Calculated properties

Task: estimate the r2SCAN+rVV10 result for Ba4BiSbO [I4mm] (300 K).
Answer: frequency below which heat is carried (50%) 34 cm-1 and frequency below which heat is carried (90%) 99 cm-1

Q: What does r²SCAN give for RuSbS [P21/c] (600 K)?
A: The frequency below which heat is carried (50%) is 67 cm-1 and the frequency below which heat is carried (90%) is 131 cm-1.

Task: estimate the r²SCAN result for ScAlCO [R-3m] (600 K).
Answer: frequency below which heat is carried (50%) 99 cm-1 and frequency below which heat is carried (90%) 325 cm-1

Q: What does r2SCAN+rVV10 give for WMoTe3Se [P-6m2] (at 300 K)?
A: The frequency below which heat is carried (50%) is 56 cm-1 and the frequency below which heat is carried (90%) is 94 cm-1.

Task: estimate the r²SCAN result for GaTaO4 [Cmmm] (600 K).
Answer: frequency below which heat is carried (50%) 93 cm-1 and frequency below which heat is carried (90%) 301 cm-1

Task: estimate the r2SCAN+rVV10 result for Ag2InAlTe4 [I-4] (at 300 K).
Answer: frequency below which heat is carried (50%) 17 cm-1 and frequency below which heat is carried (90%) 57 cm-1

Task: estimate the r2SCAN+rVV10 result for In7AlSb8 [F-43m] (at 300 K).
Answer: frequency below which heat is carried (50%) 26 cm-1 and frequency below which heat is carried (90%) 57 cm-1

Q: What does r²SCAN give for LaSc3(BO3)4 [C2/c] (600 K)?
A: The frequency below which heat is carried (50%) is 103 cm-1 and the frequency below which heat is carried (90%) is 392 cm-1.

Q: What does r²SCAN give for Sm3NiGaS7 [P63] (600 K)?
A: The frequency below which heat is carried (50%) is 35 cm-1 and the frequency below which heat is carried (90%) is 87 cm-1.

Task: estimate the r2SCAN+U+rVV10 result for Mn(SO4)2 [C2/m] (300 K).
Answer: frequency below which heat is carried (50%) 78 cm-1 and frequency below which heat is carried (90%) 341 cm-1

Q: What does r2SCAN+rVV10 give for rock-salt CaTe [Fm-3m] (300 K)?
A: The frequency below which heat is carried (50%) is 51 cm-1 and the frequency below which heat is carried (90%) is 92 cm-1.

Task: estimate the r²SCAN result for RbPt2S3 [R-3m] (300 K).
Answer: frequency below which heat is carried (50%) 48 cm-1 and frequency below which heat is carried (90%) 170 cm-1

Task: estimate the r2SCAN+U+rVV10 result for Mg3CoCl8 [R-3m] (300 K).
Answer: frequency below which heat is carried (50%) 57 cm-1 and frequency below which heat is carried (90%) 143 cm-1

Task: estimate the r²SCAN result for LaZnInS3 [Pnma] (300 K).
Answer: frequency below which heat is carried (50%) 30 cm-1 and frequency below which heat is carried (90%) 134 cm-1

Task: estimate the r²SCAN result for Ba2SrY2Cu2PtO10 [C2/m] (at 600 K).
Answer: frequency below which heat is carried (50%) 55 cm-1 and frequency below which heat is carried (90%) 308 cm-1

Task: estimate the r2SCAN+rVV10 result for SnP2O6F2 [P-3] (300 K).
Answer: frequency below which heat is carried (50%) 56 cm-1 and frequency below which heat is carried (90%) 133 cm-1